DFT results

When AlMo<sub>2</sub> (P-3m1, #164) is calculated with PET-MAD-S 1.6 (machine-learned potential), the elastic tensor component C<sub>44</sub> is 121.8 GPa, the Voigt-Reuss-Hill Poisson ratio ν<sub>VRH</sub> is 0.266, the longitudinal acoustic velocity (polycrystalline average) is 6.913 km/s, the transverse wave speed c<sub>T</sub> in a polycrystalline solid is 3.902 km/s and the Θ<sub>D</sub> (elastic) is 520.1 K. When Li<sub>4</sub>SSe (P4/mmm, #123) is calculated with PET-OMat-S+D3(BJ) (machine-learned potential), the elastic tensor component C<sub>44</sub> is 32.48 GPa, the Voigt-Reuss-Hill Poisson ratio ν<sub>VRH</sub> is 0.208, the longitudinal acoustic velocity (polycrystalline average) is 5.809 km/s, the transverse wave speed c<sub>T</sub> in a polycrystalline solid is 3.525 km/s and the Θ<sub>D</sub> (elastic) is 465.4 K. We ran PET-OMat-S (machine-learned potential) on GaRh<sub>2</sub>Ta (P4/mmm, #123) and found that its elastic tensor component C<sub>44</sub> is 102.2 GPa, its Voigt-Reuss-Hill Poisson ratio ν<sub>VRH</sub> is 0.312, its longitudinal acoustic velocity (polycrystalline average) is 5.082 km/s, its transverse wave speed c<sub>T</sub> in a polycrystalline solid is 2.654 km/s and its Θ<sub>D</sub> (elastic) is 359.1 K. We ran PET-MAD-S 1.6 (machine-learned potential) on Nb<sub>2</sub>Ta<sub>2</sub>Hf (R-3m, #166) and found that its elastic tensor component C<sub>44</sub> is 20.89 GPa, its Voigt-Reuss-Hill Poisson ratio ν<sub>VRH</sub> is 0.399, its longitudinal acoustic velocity (polycrystalline average) is 3.550 km/s, its transverse wave speed c<sub>T</sub> in a polycrystalline solid is 1.458 km/s and its Θ<sub>D</sub> (elastic) is 184.4 K. We ran PET-OMAD-S (machine-learned potential) on Sr2Ag6In (P-3m1) and found that its elastic tensor component C<sub>44</sub> is 20.93 GPa, its Voigt-Reuss-Hill Poisson ratio ν<sub>VRH</sub> is 0.386, its longitudinal acoustic velocity (polycrystalline average) is 3.170 km/s, its transverse wave speed c<sub>T</sub> in a polycrystalline solid is 1.367 km/s and its Θ<sub>D</sub> (elastic) is 163.4 K. We ran PET-OMat-S (machine-learned potential) on NiPdCo<sub>2</sub> (P-6m2, #187) and found that its elastic tensor component C<sub>44</sub> is 61.64 GPa, its Voigt-Reuss-Hill Poisson ratio ν<sub>VRH</sub> is 0.314, its longitudinal acoustic velocity (polycrystalline average) is 5.445 km/s, its transverse wave speed c<sub>T</sub> in a polycrystalline solid is 2.833 km/s and its Θ<sub>D</sub> (elastic) is 410.7 K. We ran MACE-MPA-0 (machine-learned potential) on Ga<sub>4</sub>NiTi<sub>5</sub> (P4/mmm, #123) and found that its elastic tensor component C<sub>44</sub> is 95.06 GPa, its Voigt-Reuss-Hill Poisson ratio ν<sub>VRH</sub> is 0.288, its longitudinal acoustic velocity (polycrystalline average) is 5.745 km/s, its transverse wave speed c<sub>T</sub> in a polycrystalline solid is 3.135 km/s and its Θ<sub>D</sub> (elastic) is 420.2 K. When Sc4PS4 (I4/m) is calculated with MACE-MPA-0 (machine-learned potential), the elastic tensor component C<sub>44</sub> is 41.12 GPa, the Voigt-Reuss-Hill Poisson ratio ν<sub>VRH</sub> is 0.189, the longitudinal acoustic velocity (polycrystalline average) is 6.575 km/s, the transverse wave speed c<sub>T</sub> in a polycrystalline solid is 4.070 km/s and the Θ<sub>D</sub> (elastic) is 494.7 K.